Computed values

| Crystal | Space group | System | Method | Result |
|---|---|---|---|---|
| rhombohedral Ba2La2ZnW2O12 | R-3 | - | CHGNet 0.3.0 (machine-learned potential) | polycrystalline shear modulus in the Voigt-Reuss-Hill approximation 33.94 GPa; polycrystalline Young's modulus (Hill) 90.00 GPa; elastic modulus C11 147.4 GPa; elastic modulus C12 76.79 GPa; elastic modulus C13 55.68 GPa; elastic modulus C33 115.9 GPa |
| cubic NbFe2 | Fd-3m | - | PET-OMat-S (machine-learned potential) | polycrystalline shear modulus in the Voigt-Reuss-Hill approximation 60.46 GPa; polycrystalline Young's modulus (Hill) 158.5 GPa; elastic modulus C11 206.8 GPa; elastic modulus C12 106.4 GPa; elastic modulus C44 68.45 GPa; Voigt-Reuss-Hill Poisson ratio ν_VRH 0.311 |
| tetragonal Rh6AgAuZn4 | I4/mmm | - | PET-OMat-S (machine-learned potential) | polycrystalline shear modulus in the Voigt-Reuss-Hill approximation 56.11 GPa; polycrystalline Young's modulus (Hill) 150.8 GPa; elastic modulus C11 256.7 GPa; elastic modulus C12 74.69 GPa; elastic modulus C13 147.3 GPa; elastic modulus C33 194.7 GPa |
| RbInBiH | P3m1 | on the lattice of RbGaBiH | r2SCAN meta-GGA | polycrystalline shear modulus in the Voigt-Reuss-Hill approximation 15.66 GPa; polycrystalline Young's modulus (Hill) 40.72 GPa; elastic modulus C11 77.32 GPa; elastic modulus C12 32.35 GPa; elastic modulus C13 22.35 GPa |
| Ba2Mg6SnSi2 | Cm | - | SevenNet-l3i5 (machine-learned potential) | polycrystalline shear modulus in the Voigt-Reuss-Hill approximation 16.04 GPa; polycrystalline Young's modulus (Hill) 41.85 GPa; Voigt-Reuss-Hill Poisson ratio ν_VRH 0.304; longitudinal wave velocity of the polycrystalline aggregate 4.200 km/s; speed of sound (shear waves, polycrystal) 2.228 km/s; θD^el 244.7 K |
| orthorhombic MnCoBi3 | Cmmm | - | MACE-MPA-0 (machine-learned potential) | polycrystalline shear modulus in the Voigt-Reuss-Hill approximation 13.96 GPa; polycrystalline Young's modulus (Hill) 37.85 GPa; Voigt-Reuss-Hill Poisson ratio ν_VRH 0.356; longitudinal wave velocity of the polycrystalline aggregate 2.490 km/s; speed of sound (shear waves, polycrystal) 1.178 km/s; θD^el 135.9 K |
| cubic MnCuCoAl | F-43m | - | SevenNet-0 (machine-learned potential) | polycrystalline shear modulus in the Voigt-Reuss-Hill approximation 29.14 GPa; polycrystalline Young's modulus (Hill) 80.98 GPa; elastic modulus C11 140.5 GPa; elastic modulus C12 112.6 GPa; elastic modulus C44 47.54 GPa; Voigt-Reuss-Hill Poisson ratio ν_VRH 0.389 |
| tetragonal TiRu4Ge3 | I4/mmm | - | PET-OMat-S (machine-learned potential) | polycrystalline shear modulus in the Voigt-Reuss-Hill approximation 77.05 GPa; polycrystalline Young's modulus (Hill) 206.0 GPa; elastic modulus C11 313.6 GPa; elastic modulus C12 193.7 GPa; elastic modulus C13 123.8 GPa; elastic modulus C33 386.1 GPa |
| AuCu4Ni2 | P-1 | - | PET-OMat-S (machine-learned potential) | polycrystalline shear modulus in the Voigt-Reuss-Hill approximation 50.81 GPa; polycrystalline Young's modulus (Hill) 137.8 GPa; Voigt-Reuss-Hill Poisson ratio ν_VRH 0.356; longitudinal wave velocity of the polycrystalline aggregate 4.562 km/s; speed of sound (shear waves, polycrystal) 2.158 km/s; θD^el 312.7 K |
| Cd3Hg5S4Se4 | P3m1 | - | MACE-MPA-0 (machine-learned potential) | polycrystalline shear modulus in the Voigt-Reuss-Hill approximation 13.47 GPa; polycrystalline Young's modulus (Hill) 36.56 GPa; elastic modulus C11 61.22 GPa; elastic modulus C12 36.09 GPa; elastic modulus C13 28.92 GPa; elastic modulus C33 74.66 GPa |
| ZrHfSe2Te2 | P2/m | - | rev-vdW-DF2 | polycrystalline shear modulus in the Voigt-Reuss-Hill approximation 20.41 GPa; polycrystalline Young's modulus (Hill) 49.99 GPa; Voigt-Reuss-Hill Poisson ratio ν_VRH 0.225 |
| monoclinic ScMo5 | C2/m | - | MACE-MPA-0 (machine-learned potential) | polycrystalline shear modulus in the Voigt-Reuss-Hill approximation 90.85 GPa; polycrystalline Young's modulus (Hill) 243.5 GPa; Voigt-Reuss-Hill Poisson ratio ν_VRH 0.340; longitudinal wave velocity of the polycrystalline aggregate 6.502 km/s; speed of sound (shear waves, polycrystal) 3.201 km/s; θD^el 421.4 K |